When Ti6Ga2C [P4/mmm] is calculated with GGA-PBEsol, the formation energy is -0.52 eV/atom.

We ran r2SCAN+rVV10 on tetragonal LiCu2TaSe4 [No. 111] and found that its formation energy is -0.75 eV/atom.

When La2Ni3As4 [P-4m2] is calculated with r²SCAN, the formation energy is -0.97 eV/atom.

When Rb2SrCl4 [Pbam] is calculated with r²SCAN, the formation energy is -2.50 eV/atom.

When rhombohedral BaThN2 [No. 166] is calculated with r²SCAN, the formation energy is -1.40 eV/atom.

When laihunite (Fe3Si2O8) is calculated with r2SCAN+U, the formation energy is -2.28 eV/atom.

We ran r2SCAN+rVV10 on orthorhombic Nd2Ti3O8Br2 [No. 60] and found that its formation energy is -3.30 eV/atom.

When tetragonal Sr2CuTeO6 (strontium copper tellurate) [No. 87] is calculated with r²SCAN, the formation energy is -2.02 eV/atom.

We ran r²SCAN on HoTi2Ga4 [I4/mmm] (no spin) and found that its formation energy is -0.60 eV/atom.

We ran r²SCAN on MgInGaO4 [Imma] and found that its formation energy is -2.24 eV/atom.

When tetragonal Y2SiSe [No. 141] is calculated with r2SCAN+rVV10, the formation energy is -1.54 eV/atom.

When monoclinic Fe3(SO4)4·2H2O [No. 14] is calculated with r2SCAN+U, the formation energy is -1.51 eV/atom.